DFT results

an N dangling bond (backed by two Si) with added H near the interface of Si2N2O on Si(001) (0.4 Å into the amorphous Si2N2O from interface 1) was studied in HSE06 (remark: one site in one model; the defect moves or rebonds away from this site; a lower structure may be missing; not checked against measurements), where its binding energy (positive if bound) relative to interstitial H 4.5 Å into the amorphous Si2N2O (Fermi level at the CBM of Si) equals 0.58 eV.